Computed values

When an O atom (bonded to 1 In, 1 Ga and 1 Zn; 2.29 Å from the defect) at interstitial H (charge -1; as a hydroxyl; nearest metals Zn at 2.4 Å, In at 2.7 Å, Zn at 2.8 Å, In at 2.9 Å and In at 2.9 Å) in amorphous InGaZnO4 with a low mass density of 5.24 g cm⁻³ is calculated with DFT (r2SCAN) (remark: such values missed their lab check; a learned potential made the glass; it may ionize in a larger cell; metals trap two of the electrons, and in HSE06 such forms are almost never as stable as charge +1), the quadrupole coupling C_Q of ¹⁷O is 5.41 MHz and the field-gradient asymmetry η is 0.08.